Computed values

According to r²SCAN+rVV10, an S vacancy decorated with 2 F atoms in the interfacial region of amorphous Al₂O₃ on monolayer MoS₂ (1.5 Å into the monolayer MoS2 from interface 1) (remark: one site in one model; includes a wider rearrangement of the stack; its depth differs with its charge; not checked against measurements) has a binding energy (positive if bound) relative to 2 separate atoms of interstitial F 1.8 Å into the amorphous Al2O3 (Fermi level at the VBM of monolayer MoS2) of 2.62 eV and a binding energy (positive if bound) relative to 2 separate atoms of interstitial F 1.8 Å into the amorphous Al2O3 (Fermi level at mid-gap of monolayer MoS2) of 1.25 eV.